Relaxed structures from a DFT study of these cases:
- a 2-atom Fe cluster on bare TaC(100)
- a single Fe adatom on bare TaC(100)
- a 3-atom Fe cluster on bare TaC(100)
- a 4-atom Fe cluster on bare TaC(100)
- a 5-atom Fe cluster on bare TaC(100)
- a 6-atom Fe cluster on bare TaC(100)

They can include metastable forms and reference structures, such as a clean host or a free molecule. Learned potentials proposed many of the starting structures, and made any amorphous part.

A slab (C52Fe5Ta52, net moment 12 μB), relaxed in RPBE with the first 52 atoms held:
109
Lattice="11.3545 0 0 0 11.3545 0 0 0 25.2" pbc="T T F"
C 0 0 2
Ta 2.184 0.437 2
C 4.367 0.873 2
Ta 6.551 1.31 2
C 8.734 1.747 2
Ta 10.918 2.184 2
C 1.747 2.62 2
Ta 3.93 3.057 2
C 6.114 3.494 2
Ta 8.298 3.93 2
C 10.481 4.367 2
Ta 1.31 4.804 2
C 3.494 5.24 2
Ta 5.677 5.677 2
C 7.861 6.114 2
Ta 10.044 6.551 2
C 0.873 6.987 2
Ta 3.057 7.424 2
C 5.24 7.861 2
Ta 7.424 8.298 2
C 9.608 8.734 2
Ta 0.437 9.171 2
C 2.62 9.608 2
Ta 4.804 10.044 2
C 6.987 10.481 2
Ta 9.171 10.918 2
Ta 0 0 4.227
C 2.184 0.437 4.227
Ta 4.367 0.873 4.227
C 6.551 1.31 4.227
Ta 8.734 1.747 4.227
C 10.918 2.184 4.227
Ta 1.747 2.62 4.227
C 3.93 3.057 4.227
Ta 6.114 3.494 4.227
C 8.298 3.93 4.227
Ta 10.481 4.367 4.227
C 1.31 4.804 4.227
Ta 3.494 5.24 4.227
C 5.677 5.677 4.227
Ta 7.861 6.114 4.227
C 10.044 6.551 4.227
Ta 0.873 6.987 4.227
C 3.057 7.424 4.227
Ta 5.24 7.861 4.227
C 7.424 8.298 4.227
Ta 9.608 8.734 4.227
C 0.437 9.171 4.227
Ta 2.62 9.608 4.227
C 4.804 10.044 4.227
Ta 6.987 10.481 4.227
C 9.171 10.918 4.227
C -0.001 0.001 6.44
Ta 6.552 1.304 6.433
Ta 3.926 3.039 6.429
Ta 8.306 3.924 6.429
Ta 1.308 4.799 6.423
Ta 5.676 5.682 6.422
Ta 10.041 6.559 6.43
Ta 3.054 7.438 6.427
Ta 7.422 8.307 6.432
Ta 2.194 0.424 6.495
C 4.372 0.875 6.515
C 8.732 1.752 6.519
Ta 10.924 2.176 6.486
C 1.752 2.627 6.516
C 6.117 3.496 6.499
C 10.482 4.371 6.51
C 3.494 5.239 6.494
C 7.858 6.116 6.498
C 0.871 6.984 6.506
C 5.237 7.86 6.508
C 9.599 8.731 6.521
Ta 0.435 9.181 6.479
C 2.62 9.599 6.497
Ta 4.785 10.059 6.518
C 6.982 10.482 6.53
Ta 9.169 10.921 6.5
Ta 0 0.008 8.604
C 2.187 0.455 8.636
Ta 6.112 3.513 8.598
Ta 10.468 4.403 8.609
Ta 3.503 5.245 8.59
Ta 7.854 6.106 8.598
Ta 0.876 6.939 8.604
Ta 5.256 7.822 8.613
Ta 6.975 10.473 8.647
Ta 4.405 0.931 8.697
Ta 8.695 1.792 8.668
Ta 1.772 2.69 8.661
Ta 9.579 8.678 8.666
Ta 2.624 9.518 8.698
C 9.145 10.913 8.724
C 6.56 1.328 8.802
C 10.926 2.213 8.807
C 3.94 3.07 8.808
C 8.297 3.943 8.8
C 1.313 4.808 8.807
C 5.677 5.676 8.792
C 10.038 6.548 8.814
C 3.052 7.392 8.783
C 7.414 8.29 8.81
C 0.435 9.14 8.803
C 4.806 10.033 8.829
Fe 2.047 0.26 10.476
Fe 11.098 1.495 10.641
Fe 0.402 9.866 10.645
Fe 4.152 10.411 10.642
Fe 9.581 10.977 10.566

A slab (C52Fe5Ta52, net moment 11.7 μB), relaxed in RPBE with the first 52 atoms held:
109
Lattice="11.3545 0 0 0 11.3545 0 0 0 25.2" pbc="T T F"
C 0 0 2
Ta 2.184 0.437 2
C 4.367 0.873 2
Ta 6.551 1.31 2
C 8.734 1.747 2
Ta 10.918 2.184 2
C 1.747 2.62 2
Ta 3.93 3.057 2
C 6.114 3.494 2
Ta 8.298 3.93 2
C 10.481 4.367 2
Ta 1.31 4.804 2
C 3.494 5.24 2
Ta 5.677 5.677 2
C 7.861 6.114 2
Ta 10.044 6.551 2
C 0.873 6.987 2
Ta 3.057 7.424 2
C 5.24 7.861 2
Ta 7.424 8.298 2
C 9.608 8.734 2
Ta 0.437 9.171 2
C 2.62 9.608 2
Ta 4.804 10.044 2
C 6.987 10.481 2
Ta 9.171 10.918 2
Ta 0 0 4.227
C 2.184 0.437 4.227
Ta 4.367 0.873 4.227
C 6.551 1.31 4.227
Ta 8.734 1.747 4.227
C 10.918 2.184 4.227
Ta 1.747 2.62 4.227
C 3.93 3.057 4.227
Ta 6.114 3.494 4.227
C 8.298 3.93 4.227
Ta 10.481 4.367 4.227
C 1.31 4.804 4.227
Ta 3.494 5.24 4.227
C 5.677 5.677 4.227
Ta 7.861 6.114 4.227
C 10.044 6.551 4.227
Ta 0.873 6.987 4.227
C 3.057 7.424 4.227
Ta 5.24 7.861 4.227
C 7.424 8.298 4.227
Ta 9.608 8.734 4.227
C 0.437 9.171 4.227
Ta 2.62 9.608 4.227
C 4.804 10.044 4.227
Ta 6.987 10.481 4.227
C 9.171 10.918 4.227
Ta 2.189 0.431 6.431
Ta 6.551 1.3 6.429
Ta 10.918 2.184 6.427
Ta 3.93 3.067 6.429
Ta 8.292 3.936 6.431
Ta 1.316 4.809 6.431
Ta 10.034 6.551 6.429
C 5.24 7.861 6.445
Ta 0.446 9.171 6.429
Ta 9.165 10.912 6.43
C 0.001 0.001 6.498
C 4.367 0.878 6.517
C 8.735 1.746 6.498
C 1.746 2.621 6.498
C 6.114 3.489 6.517
C 10.48 4.366 6.498
C 3.489 5.238 6.516
Ta 5.674 5.683 6.491
C 7.863 6.109 6.516
C 0.869 6.987 6.517
Ta 3.062 7.427 6.491
Ta 7.419 8.295 6.491
C 9.612 8.734 6.517
C 2.618 9.613 6.516
Ta 4.806 10.039 6.491
C 6.992 10.483 6.516
Ta 11.344 0.013 8.598
Ta 4.355 0.91 8.621
Ta 8.746 1.758 8.598
Ta 1.734 2.61 8.598
Ta 6.126 3.457 8.621
Ta 10.492 4.355 8.598
Ta 0.836 6.976 8.621
Ta 5.241 7.861 8.605
Ta 9.645 8.746 8.62
Ta 3.452 5.184 8.669
C 5.679 5.649 8.74
Ta 7.917 6.073 8.669
C 3.029 7.423 8.739
C 7.452 8.299 8.74
Ta 2.564 9.649 8.669
C 4.802 10.072 8.739
Ta 7.029 10.537 8.669
C 2.179 0.45 8.802
C 6.555 1.312 8.806
C 10.918 2.184 8.784
C 3.926 3.054 8.806
C 8.302 3.918 8.802
C 1.297 4.8 8.802
C 10.047 6.546 8.806
C 0.434 9.175 8.806
C 9.184 10.922 8.802
Fe 5.577 6.162 10.596
Fe 3.543 7.524 10.595
Fe 6.938 8.198 10.596
Fe 4.903 9.559 10.595
Fe 5.239 7.863 12.25

A slab (C52Fe6Ta52, net moment 16 μB), relaxed in r2SCAN+rVV10 with the first 52 atoms held:
110
Lattice="11.3545 0 0 0 11.3545 0 0 0 25.2" pbc="T T F"
C 0 0 2
Ta 2.184 0.437 2
C 4.367 0.873 2
Ta 6.551 1.31 2
C 8.734 1.747 2
Ta 10.918 2.184 2
C 1.747 2.62 2
Ta 3.93 3.057 2
C 6.114 3.494 2
Ta 8.298 3.93 2
C 10.481 4.367 2
Ta 1.31 4.804 2
C 3.494 5.24 2
Ta 5.677 5.677 2
C 7.861 6.114 2
Ta 10.044 6.551 2
C 0.873 6.987 2
Ta 3.057 7.424 2
C 5.24 7.861 2
Ta 7.424 8.298 2
C 9.608 8.734 2
Ta 0.437 9.171 2
C 2.62 9.608 2
Ta 4.804 10.044 2
C 6.987 10.481 2
Ta 9.171 10.918 2
Ta 0 0 4.227
C 2.184 0.437 4.227
Ta 4.367 0.873 4.227
C 6.551 1.31 4.227
Ta 8.734 1.747 4.227
C 10.918 2.184 4.227
Ta 1.747 2.62 4.227
C 3.93 3.057 4.227
Ta 6.114 3.494 4.227
C 8.298 3.93 4.227
Ta 10.481 4.367 4.227
C 1.31 4.804 4.227
Ta 3.494 5.24 4.227
C 5.677 5.677 4.227
Ta 7.861 6.114 4.227
C 10.044 6.551 4.227
Ta 0.873 6.987 4.227
C 3.057 7.424 4.227
Ta 5.24 7.861 4.227
C 7.424 8.298 4.227
Ta 9.608 8.734 4.227
C 0.437 9.171 4.227
Ta 2.62 9.608 4.227
C 4.804 10.044 4.227
Ta 6.987 10.481 4.227
C 9.171 10.918 4.227
Ta 6.549 1.303 6.392
Ta 10.925 2.171 6.398
Ta 3.93 3.057 6.389
Ta 8.291 3.943 6.398
Ta 1.311 4.81 6.392
Ta 10.032 6.553 6.393
Ta 3.057 7.427 6.443
C 5.242 7.859 6.409
C 2.618 9.61 6.409
Ta 4.803 10.041 6.443
Ta 9.183 10.915 6.393
C 0.004 0.002 6.5
Ta 2.191 0.424 6.465
C 4.375 0.881 6.492
C 8.74 1.748 6.472
C 1.748 2.621 6.486
C 6.113 3.492 6.486
C 10.475 4.366 6.472
C 3.485 5.232 6.492
Ta 5.67 5.689 6.465
C 7.857 6.112 6.5
C 0.862 6.981 6.492
Ta 7.415 8.294 6.463
C 9.608 8.734 6.503
Ta 0.446 9.174 6.463
C 6.999 10.488 6.492
Ta 8.74 1.762 8.543
Ta 10.475 4.352 8.543
Ta 11.326 0.028 8.623
Ta 4.396 0.925 8.612
Ta 1.733 2.652 8.556
Ta 6.128 3.462 8.556
Ta 3.465 5.189 8.612
Ta 7.889 6.086 8.623
Ta 0.831 6.932 8.611
C 3.041 7.408 8.6
Ta 5.241 7.862 8.565
Ta 9.608 8.734 8.577
Ta 2.619 9.607 8.565
C 4.819 10.061 8.6
Ta 7.03 10.537 8.611
C 2.196 0.471 8.709
C 6.562 1.315 8.747
C 10.918 2.188 8.733
C 3.93 3.057 8.738
C 8.297 3.925 8.733
C 1.299 4.799 8.747
C 5.665 5.643 8.709
C 10.034 6.542 8.742
C 7.443 8.313 8.71
C 0.418 9.155 8.71
C 9.182 10.926 8.742
Fe 5.412 6.274 10.542
Fe 3.269 7.753 10.458
Fe 6.779 8.32 10.547
Fe 1.082 9.148 10.547
Fe 4.592 9.716 10.458
Fe 2.45 11.194 10.542

A slab (C52Fe6Ta52, net moment 16.6 μB), relaxed in r2SCAN+rVV10 with the first 52 atoms held:
110
Lattice="11.3545 0 0 0 11.3545 0 0 0 25.2" pbc="T T F"
C 0 0 2
Ta 2.184 0.437 2
C 4.367 0.873 2
Ta 6.551 1.31 2
C 8.734 1.747 2
Ta 10.918 2.184 2
C 1.747 2.62 2
Ta 3.93 3.057 2
C 6.114 3.494 2
Ta 8.298 3.93 2
C 10.481 4.367 2
Ta 1.31 4.804 2
C 3.494 5.24 2
Ta 5.677 5.677 2
C 7.861 6.114 2
Ta 10.044 6.551 2
C 0.873 6.987 2
Ta 3.057 7.424 2
C 5.24 7.861 2
Ta 7.424 8.298 2
C 9.608 8.734 2
Ta 0.437 9.171 2
C 2.62 9.608 2
Ta 4.804 10.044 2
C 6.987 10.481 2
Ta 9.171 10.918 2
Ta 0 0 4.227
C 2.184 0.437 4.227
Ta 4.367 0.873 4.227
C 6.551 1.31 4.227
Ta 8.734 1.747 4.227
C 10.918 2.184 4.227
Ta 1.747 2.62 4.227
C 3.93 3.057 4.227
Ta 6.114 3.494 4.227
C 8.298 3.93 4.227
Ta 10.481 4.367 4.227
C 1.31 4.804 4.227
Ta 3.494 5.24 4.227
C 5.677 5.677 4.227
Ta 7.861 6.114 4.227
C 10.044 6.551 4.227
Ta 0.873 6.987 4.227
C 3.057 7.424 4.227
Ta 5.24 7.861 4.227
C 7.424 8.298 4.227
Ta 9.608 8.734 4.227
C 0.437 9.171 4.227
Ta 2.62 9.608 4.227
C 4.804 10.044 4.227
Ta 6.987 10.481 4.227
C 9.171 10.918 4.227
C 8.734 1.748 6.407
Ta 10.918 2.181 6.441
Ta 3.943 3.053 6.393
Ta 1.309 4.797 6.393
Ta 5.685 5.663 6.398
Ta 10.044 6.551 6.391
Ta 3.049 7.439 6.398
Ta 7.425 8.304 6.393
Ta 4.791 10.048 6.393
Ta 9.17 10.921 6.441
C 0 11.353 6.407
Ta 2.175 0.435 6.469
C 4.367 0.873 6.507
Ta 6.559 1.312 6.469
C 1.759 2.627 6.489
C 6.119 3.495 6.501
Ta 8.304 3.918 6.462
C 10.489 4.376 6.495
C 3.499 5.242 6.473
C 7.862 6.114 6.488
C 0.873 6.987 6.488
C 5.235 7.86 6.474
C 9.6 8.726 6.495
Ta 0.43 9.184 6.462
C 2.615 9.606 6.501
C 6.976 10.474 6.489
Ta 3.499 5.256 8.543
Ta 5.235 7.845 8.544
Ta 11.348 0.001 8.559
Ta 4.367 0.874 8.588
Ta 8.74 1.746 8.559
C 10.933 2.201 8.602
Ta 1.784 2.68 8.615
Ta 6.09 3.524 8.624
Ta 10.506 4.418 8.61
Ta 7.847 6.144 8.559
Ta 0.887 6.957 8.559
Ta 9.583 8.683 8.61
Ta 2.644 9.577 8.624
Ta 6.95 10.422 8.615
C 9.156 10.901 8.602
C 2.199 0.452 8.695
C 6.535 1.295 8.695
C 3.941 3.067 8.74
C 8.312 3.961 8.735
C 1.32 4.81 8.746
C 5.678 5.683 8.734
C 10.044 6.551 8.741
C 3.057 7.419 8.734
C 7.414 8.291 8.746
C 0.422 9.141 8.734
C 4.793 10.035 8.74
Fe 1.623 0.502 10.548
Fe 7.111 1.245 10.548
Fe 10.802 1.795 10.463
Fe 9.287 11.307 10.463
Fe 8.522 3.239 10.567
Fe 0.214 9.861 10.567

A slab (C52Fe6Ta52, net moment 16.9 μB), relaxed in r2SCAN+rVV10 with the first 52 atoms held:
110
Lattice="11.3545 0 0 0 11.3545 0 0 0 25.2" pbc="T T F"
C 0 0 2
Ta 2.184 0.437 2
C 4.367 0.873 2
Ta 6.551 1.31 2
C 8.734 1.747 2
Ta 10.918 2.184 2
C 1.747 2.62 2
Ta 3.93 3.057 2
C 6.114 3.494 2
Ta 8.298 3.93 2
C 10.481 4.367 2
Ta 1.31 4.804 2
C 3.494 5.24 2
Ta 5.677 5.677 2
C 7.861 6.114 2
Ta 10.044 6.551 2
C 0.873 6.987 2
Ta 3.057 7.424 2
C 5.24 7.861 2
Ta 7.424 8.298 2
C 9.608 8.734 2
Ta 0.437 9.171 2
C 2.62 9.608 2
Ta 4.804 10.044 2
C 6.987 10.481 2
Ta 9.171 10.918 2
Ta 0 0 4.227
C 2.184 0.437 4.227
Ta 4.367 0.873 4.227
C 6.551 1.31 4.227
Ta 8.734 1.747 4.227
C 10.918 2.184 4.227
Ta 1.747 2.62 4.227
C 3.93 3.057 4.227
Ta 6.114 3.494 4.227
C 8.298 3.93 4.227
Ta 10.481 4.367 4.227
C 1.31 4.804 4.227
Ta 3.494 5.24 4.227
C 5.677 5.677 4.227
Ta 7.861 6.114 4.227
C 10.044 6.551 4.227
Ta 0.873 6.987 4.227
C 3.057 7.424 4.227
Ta 5.24 7.861 4.227
C 7.424 8.298 4.227
Ta 9.608 8.734 4.227
C 0.437 9.171 4.227
Ta 2.62 9.608 4.227
C 4.804 10.044 4.227
Ta 6.987 10.481 4.227
C 9.171 10.918 4.227
Ta 2.199 0.44 6.398
Ta 10.908 2.185 6.387
Ta 3.943 3.061 6.45
C 6.115 3.493 6.408
Ta 1.321 4.809 6.394
Ta 10.036 6.542 6.397
Ta 3.066 7.424 6.401
Ta 7.419 8.297 6.402
Ta 0.44 9.17 6.391
Ta 9.15 10.921 6.399
C 4.362 0.874 6.46
Ta 6.54 1.297 6.467
C 8.738 1.742 6.484
C 1.741 2.622 6.481
Ta 8.289 3.924 6.452
C 10.485 4.367 6.488
C 3.493 5.25 6.495
Ta 5.68 5.676 6.465
C 7.864 6.116 6.492
C 0.876 6.99 6.471
C 5.242 7.867 6.51
C 9.608 8.731 6.472
C 2.619 9.61 6.483
Ta 4.82 10.063 6.47
C 6.988 10.475 6.487
C 11.353 11.353 6.468
Ta 6.124 3.494 8.537
Ta 0.866 6.992 8.544
Ta 9.63 8.736 8.543
Ta 0.008 11.347 8.537
Ta 4.279 0.872 8.632
C 6.567 1.312 8.595
Ta 8.8 1.719 8.611
Ta 1.699 2.618 8.552
Ta 10.514 4.382 8.561
Ta 3.444 5.269 8.619
Ta 7.899 6.157 8.616
Ta 5.234 7.864 8.59
Ta 2.581 9.594 8.558
Ta 7.049 10.447 8.636
C 2.153 0.44 8.714
C 10.922 2.181 8.729
C 3.9 3.057 8.667
C 8.324 3.921 8.672
C 1.307 4.81 8.736
C 5.677 5.697 8.716
C 10.055 6.551 8.73
C 3.05 7.433 8.736
C 7.441 8.293 8.733
C 0.437 9.171 8.721
C 9.184 10.907 8.737
C 4.796 10.036 8.78
Fe 6.395 1.555 10.457
Fe 4.45 3.062 10.536
Fe 7.801 3.759 10.54
Fe 5.756 5.154 10.591
Fe 5.175 10.767 10.583
Fe 6.141 3.262 12.168

A slab (C52Fe6Ta52, net moment 16.6 μB), relaxed in r2SCAN+rVV10 with the first 52 atoms held:
110
Lattice="11.3545 0 0 0 11.3545 0 0 0 25.2" pbc="T T F"
C 0 0 2
Ta 2.184 0.437 2
C 4.367 0.873 2
Ta 6.551 1.31 2
C 8.734 1.747 2
Ta 10.918 2.184 2
C 1.747 2.62 2
Ta 3.93 3.057 2
C 6.114 3.494 2
Ta 8.298 3.93 2
C 10.481 4.367 2
Ta 1.31 4.804 2
C 3.494 5.24 2
Ta 5.677 5.677 2
C 7.861 6.114 2
Ta 10.044 6.551 2
C 0.873 6.987 2
Ta 3.057 7.424 2
C 5.24 7.861 2
Ta 7.424 8.298 2
C 9.608 8.734 2
Ta 0.437 9.171 2
C 2.62 9.608 2
Ta 4.804 10.044 2
C 6.987 10.481 2
Ta 9.171 10.918 2
Ta 0 0 4.227
C 2.184 0.437 4.227
Ta 4.367 0.873 4.227
C 6.551 1.31 4.227
Ta 8.734 1.747 4.227
C 10.918 2.184 4.227
Ta 1.747 2.62 4.227
C 3.93 3.057 4.227
Ta 6.114 3.494 4.227
C 8.298 3.93 4.227
Ta 10.481 4.367 4.227
C 1.31 4.804 4.227
Ta 3.494 5.24 4.227
C 5.677 5.677 4.227
Ta 7.861 6.114 4.227
C 10.044 6.551 4.227
Ta 0.873 6.987 4.227
C 3.057 7.424 4.227
Ta 5.24 7.861 4.227
C 7.424 8.298 4.227
Ta 9.608 8.734 4.227
C 0.437 9.171 4.227
Ta 2.62 9.608 4.227
C 4.804 10.044 4.227
Ta 6.987 10.481 4.227
C 9.171 10.918 4.227
Ta 2.185 0.443 6.399
C 8.735 1.745 6.428
Ta 1.309 4.793 6.401
Ta 5.681 5.66 6.394
Ta 10.05 6.541 6.389
Ta 3.054 7.418 6.387
Ta 7.431 8.307 6.388
Ta 0.422 9.178 6.394
Ta 4.811 10.066 6.396
C 4.362 0.872 6.482
Ta 6.538 1.321 6.468
Ta 10.915 2.178 6.466
C 1.752 2.619 6.506
Ta 3.949 3.04 6.474
C 6.115 3.499 6.462
Ta 8.302 3.916 6.452
C 10.489 4.366 6.496
C 3.496 5.241 6.482
C 7.864 6.12 6.482
C 0.875 6.985 6.472
C 5.24 7.861 6.466
C 9.608 8.728 6.497
C 2.616 9.605 6.471
C 6.982 10.475 6.483
Ta 9.163 10.922 6.46
C 0.003 11.35 6.488
Ta 0.878 6.994 8.543
Ta 5.232 7.853 8.534
Ta 2.624 9.58 8.539
Ta 4.334 0.804 8.632
C 6.555 1.289 8.584
Ta 8.729 1.733 8.575
Ta 1.754 2.63 8.586
Ta 6.11 3.582 8.638
Ta 10.511 4.416 8.62
Ta 3.477 5.282 8.558
Ta 7.857 6.168 8.554
Ta 9.626 8.709 8.585
Ta 6.957 10.414 8.615
C 9.159 10.9 8.638
Ta 0.056 11.317 8.613
C 2.181 0.418 8.73
C 10.94 2.178 8.697
C 8.296 3.964 8.662
C 1.319 4.809 8.74
C 5.682 5.709 8.712
C 10.052 6.554 8.738
C 3.056 7.423 8.719
C 7.418 8.293 8.729
C 0.443 9.16 8.725
C 4.793 10.029 8.734
C 3.923 3.066 8.766
Fe 6.676 1.499 10.439
Fe 8.306 3.477 10.526
Fe 9.066 11.177 10.518
Fe 10.411 2.052 10.556
Fe 4.585 2.701 10.572
Fe 8.469 1.584 11.954

A slab (C52Fe6Ta52, net moment 14.3 μB), relaxed in RPBE with the first 52 atoms held:
110
Lattice="11.3545 0 0 0 11.3545 0 0 0 25.2" pbc="T T F"
C 0 0 2
Ta 2.184 0.437 2
C 4.367 0.873 2
Ta 6.551 1.31 2
C 8.734 1.747 2
Ta 10.918 2.184 2
C 1.747 2.62 2
Ta 3.93 3.057 2
C 6.114 3.494 2
Ta 8.298 3.93 2
C 10.481 4.367 2
Ta 1.31 4.804 2
C 3.494 5.24 2
Ta 5.677 5.677 2
C 7.861 6.114 2
Ta 10.044 6.551 2
C 0.873 6.987 2
Ta 3.057 7.424 2
C 5.24 7.861 2
Ta 7.424 8.298 2
C 9.608 8.734 2
Ta 0.437 9.171 2
C 2.62 9.608 2
Ta 4.804 10.044 2
C 6.987 10.481 2
Ta 9.171 10.918 2
Ta 0 0 4.227
C 2.184 0.437 4.227
Ta 4.367 0.873 4.227
C 6.551 1.31 4.227
Ta 8.734 1.747 4.227
C 10.918 2.184 4.227
Ta 1.747 2.62 4.227
C 3.93 3.057 4.227
Ta 6.114 3.494 4.227
C 8.298 3.93 4.227
Ta 10.481 4.367 4.227
C 1.31 4.804 4.227
Ta 3.494 5.24 4.227
C 5.677 5.677 4.227
Ta 7.861 6.114 4.227
C 10.044 6.551 4.227
Ta 0.873 6.987 4.227
C 3.057 7.424 4.227
Ta 5.24 7.861 4.227
C 7.424 8.298 4.227
Ta 9.608 8.734 4.227
C 0.437 9.171 4.227
Ta 2.62 9.608 4.227
C 4.804 10.044 4.227
Ta 6.987 10.481 4.227
C 9.171 10.918 4.227
Ta 6.55 1.306 6.424
Ta 10.925 2.174 6.43
Ta 3.93 3.057 6.421
Ta 8.291 3.94 6.43
Ta 1.311 4.808 6.424
Ta 10.033 6.554 6.425
C 5.243 7.858 6.444
C 2.618 9.61 6.444
Ta 9.182 10.914 6.425
C 0.002 0.003 6.528
Ta 2.189 0.429 6.502
C 4.375 0.882 6.519
C 8.739 1.748 6.499
C 1.747 2.622 6.512
C 6.114 3.492 6.512
C 10.476 4.366 6.499
C 3.486 5.232 6.519
Ta 5.672 5.685 6.502
C 7.859 6.111 6.528
C 0.862 6.981 6.519
Ta 3.056 7.427 6.47
Ta 7.419 8.295 6.503
C 9.608 8.734 6.529
Ta 0.441 9.174 6.503
Ta 4.804 10.041 6.47
C 6.999 10.488 6.519
Ta 8.739 1.761 8.598
Ta 1.735 2.651 8.614
Ta 6.126 3.463 8.614
Ta 10.476 4.353 8.598
Ta 5.238 7.861 8.625
Ta 9.608 8.734 8.639
Ta 2.623 9.608 8.625
Ta 11.323 0.031 8.68
Ta 4.399 0.926 8.663
Ta 3.462 5.188 8.663
Ta 7.893 6.082 8.68
Ta 0.831 6.931 8.663
C 3.042 7.408 8.66
C 4.819 10.06 8.661
Ta 7.03 10.537 8.663
C 2.197 0.466 8.774
C 6.563 1.315 8.819
C 10.917 2.19 8.802
C 3.93 3.057 8.813
C 8.298 3.924 8.802
C 1.298 4.799 8.819
C 5.664 5.648 8.775
C 10.034 6.542 8.814
C 7.438 8.313 8.775
C 0.422 9.155 8.775
C 9.181 10.927 8.814
Fe 3.264 7.751 10.521
Fe 4.596 9.717 10.521
Fe 5.446 6.254 10.608
Fe 6.818 8.295 10.608
Fe 1.043 9.174 10.607
Fe 2.413 11.215 10.608

A slab (C52Fe6Ta52, net moment 14.3 μB), relaxed in RPBE with the first 52 atoms held:
110
Lattice="11.3545 0 0 0 11.3545 0 0 0 25.2" pbc="T T F"
C 0 0 2
Ta 2.184 0.437 2
C 4.367 0.873 2
Ta 6.551 1.31 2
C 8.734 1.747 2
Ta 10.918 2.184 2
C 1.747 2.62 2
Ta 3.93 3.057 2
C 6.114 3.494 2
Ta 8.298 3.93 2
C 10.481 4.367 2
Ta 1.31 4.804 2
C 3.494 5.24 2
Ta 5.677 5.677 2
C 7.861 6.114 2
Ta 10.044 6.551 2
C 0.873 6.987 2
Ta 3.057 7.424 2
C 5.24 7.861 2
Ta 7.424 8.298 2
C 9.608 8.734 2
Ta 0.437 9.171 2
C 2.62 9.608 2
Ta 4.804 10.044 2
C 6.987 10.481 2
Ta 9.171 10.918 2
Ta 0 0 4.227
C 2.184 0.437 4.227
Ta 4.367 0.873 4.227
C 6.551 1.31 4.227
Ta 8.734 1.747 4.227
C 10.918 2.184 4.227
Ta 1.747 2.62 4.227
C 3.93 3.057 4.227
Ta 6.114 3.494 4.227
C 8.298 3.93 4.227
Ta 10.481 4.367 4.227
C 1.31 4.804 4.227
Ta 3.494 5.24 4.227
C 5.677 5.677 4.227
Ta 7.861 6.114 4.227
C 10.044 6.551 4.227
Ta 0.873 6.987 4.227
C 3.057 7.424 4.227
Ta 5.24 7.861 4.227
C 7.424 8.298 4.227
Ta 9.608 8.734 4.227
C 0.437 9.171 4.227
Ta 2.62 9.608 4.227
C 4.804 10.044 4.227
Ta 6.987 10.481 4.227
C 9.171 10.918 4.227
Ta 2.185 0.443 6.433
Ta 1.312 4.794 6.436
Ta 5.678 5.665 6.424
Ta 10.049 6.54 6.426
Ta 3.056 7.421 6.423
Ta 7.426 8.305 6.42
Ta 0.428 9.176 6.43
Ta 4.807 10.065 6.431
C 4.361 0.873 6.518
Ta 6.537 1.319 6.497
C 8.736 1.745 6.452
Ta 10.921 2.181 6.5
C 1.752 2.619 6.532
Ta 3.947 3.04 6.52
C 6.113 3.501 6.493
Ta 8.3 3.922 6.478
C 10.49 4.367 6.523
C 3.495 5.242 6.508
C 7.862 6.12 6.508
C 0.875 6.984 6.5
C 5.239 7.862 6.493
C 9.608 8.727 6.52
C 2.618 9.607 6.498
C 6.983 10.476 6.512
Ta 9.165 10.919 6.487
C 0.004 11.35 6.517
C 6.554 1.29 8.641
Ta 8.73 1.733 8.613
Ta 1.754 2.627 8.645
Ta 3.479 5.28 8.613
Ta 7.856 6.163 8.608
Ta 0.878 6.994 8.601
Ta 5.232 7.857 8.588
Ta 9.62 8.703 8.628
Ta 2.624 9.586 8.598
Ta 4.337 0.817 8.703
Ta 6.105 3.583 8.687
C 8.297 3.962 8.735
Ta 10.511 4.415 8.671
Ta 6.958 10.421 8.666
C 9.162 10.893 8.72
Ta 0.051 11.313 8.664
C 2.18 0.42 8.8
C 10.936 2.182 8.781
C 1.32 4.809 8.811
C 5.68 5.71 8.778
C 10.05 6.553 8.81
C 3.056 7.425 8.79
C 7.42 8.294 8.798
C 0.439 9.159 8.803
C 4.792 10.031 8.806
C 3.927 3.067 8.853
Fe 6.725 1.49 10.498
Fe 10.349 2.073 10.642
Fe 8.289 3.439 10.603
Fe 9.06 11.314 10.601
Fe 4.626 2.69 10.656
Fe 8.468 1.656 12.147
